## CaBiSiO4Cl in P2/c
r²SCAN+rVV10 results
remark: the crystal is unstable
reaction energy for O2 evolution: 4.68 eV per molecule

## CaBi2O4 in C2/m
r²SCAN+rVV10 results
remark: the crystal is unstable
reaction energy for O2 evolution: 4.09 eV per molecule

## AcCoO3 in Pm-3m
r2SCAN results
remark: the crystal is unstable
reaction energy for O2 evolution: 4.77 eV per molecule

## CaBi(AsO4)Cl2 in P-1
r²SCAN+rVV10 results
remark: the crystal is unstable
reaction energy for O2 evolution: 1.75 eV per molecule

## Co3(AsO4)2 in P-1
r²SCAN+U results
remark: the crystal is unstable
reaction energy for O2 evolution: 3.42 eV per molecule

## double perovskite Ba2CaIrO6
r2SCAN results
reaction energy for O2 evolution: 4.06 eV per molecule
relative mass loss Δm/m0 for the first O2 release step: 4.4 %

## CaCoTeO5 in C2/c
r²SCAN+U results
remark: the crystal is unstable
reaction energy for O2 evolution: 1.90 eV per molecule

## Ba4Bi2O9 in P21/c
r2SCAN results
remark: the crystal is unstable
reaction energy for O2 evolution: 1.62 eV per molecule

## Ca2Bi2SiO4(PO4)2 in P1
r²SCAN+rVV10 results
remark: the crystal is unstable
reaction energy for O2 evolution: 0.65 eV per molecule